First-principles data

atomic F adsorbed on Pt(111); RPBE//rev-vdW-DF2 (remark: the same calculation in rev-vdW-DF2 missed its lab check on binding energies); harmonic free energy of adsorption at 10 Pa (200 °C) -1.69 eV; harmonic free energy of adsorption at 10 Pa (300 °C) -1.49 eV; harmonic free energy of adsorption at 10 Pa (400 °C) -1.29 eV
missing aluminum atom near the interface of Al0.25Ga0.75N coherently grown on GaN(0001), d = 6.1 Å into Al0.25Ga0.75N from interface 2, (000-1) N-face of GaN abutting Al0.25Ga0.75N, NN: 4 N; HISS (remark: one site in one model; a metastable level in HSE06; the defect moves or rebonds away from this site; the same calculation in HSE06 missed its lab check); transition level above valence band of GaN (+3/+2) 1.55 eV
tetragonal (P42/nmc) Hf0.5Zr0.5O2 with Ho on 12.5% of the cation sites and compensating vacancies on 3.12% of the O sites, stress-free, one quasi-random Hf14Zr14Ho4O62 cell; r2SCAN+rVV10 (remark: not checked against measurements); shortest edge of the pseudocubic cell 5.108 Å; middle edge of the pseudocubic cell 5.111 Å; longest edge of the pseudocubic cell 5.150 Å
aqueous [Cr(C3H4N2)2(H2O)4]³⁺, octahedral, quartet, ligand bound by 2 ring N, protonated at ring N ×2; ligand, in any protonation state: pyrazole; ωB97M-V/SMD//B3LYP-D4 with 12 explicit outer waters; total intrinsic atomic orbital charge on the outer waters 0.82 e
HfZrO4 in P21, K on Zr's site, an ordered alloy; DD-RSH-CAM (remark: this charge state isn't settled); distance from the K atom to its nearest neighbour, O (charge +3) 2.34 Å; displacement of the K atom from the lattice site (charge +3) 0.72 Å
wurtzite GaN, P_N-Be_Ga associate, in the q = +1 charge state; r²SCAN (remark: such values missed their lab check); initial-state N 1s binding-energy shift from the perfect crystal (one atom 5.2 Å from the defect's centre) 0.70 eV
SiC in F-43m, #216, Nb_Si substitutional defect at a 30° Shockley partial with C core, Burgers vector 1/6⟨112⟩, line along ⟨110⟩, glide plane (111), core structure: glide set, with its core atoms paired along the line, one defect per 12.3 Å of line; r²SCAN (remark: not checked against measurements); transition level above the bulk valence band (+1/-1, at the core) 1.25 eV
amorphous In-Ga-Zn oxide (In:Ga:Zn = 1:3:2), O atom (neighbours Ga at 1.86 Å (which has 4 O), Ga at 1.92 Å (5 O), In at 2.13 Å (5 O)), defect-free, quenched sample 7, 1 eV broadening, energy scale calibrated to ZnO's measured peak; r2SCAN with a full core hole (remark: such values missed their lab check; a learned potential made the glass); onset of the O K-edge absorption (where the cross-section reaches 0.25 Mb) 532.46 eV; centroid of the O K-edge absorption (over 528 to 548 eV) 538.48 eV; peak energy of the O K-edge absorption (1st of 2 peaks) 537.0 eV; peak energy of the O K-edge absorption (2nd of 2 peaks) 544.2 eV